compound, symmetry, system, method, remark, work function [eV]
monoclinic AsGaSe2Te, No. 8, "nanosheet, thickness 1 layer", PBEsol+D3(BJ), doubtful, 5.14
ordered GeS0.5Se0.5, -, "substitutional antimony impurity at the sulfur site (Sb_S) (site 1 of 2) in a sheet, 12.5% Sb substitution", PBE, -, 4.34
Co3NiSi2, P21/m, "(010) surface, 3.7 Å film", revPBE, -, 4.55
orthorhombic ordered PtGe0.5Si0.5, No. 31, "(1 0 0)-oriented surface, film thickness 9.1 Å", PBEsol, -, 4.94